DFT results

[DFT-PBEsol] ordered Hf₀.₇₅Zr₀.₂₅Fe (P4/mmm), [110]–[001] shear strain: +2.25%: average DOS within approximately ±0.2 eV of the Fermi level = 0.460 states/eV per atom, strain energy E_s = 1.414 meV/atom, stress in shear = 1.373 GPa
[optB88-vdW] Ti₂Ru₇ (Fmmm), +1% [001] uniaxial strain: average DOS within approximately ±0.2 eV of the Fermi level = 1.280 states/eV per atom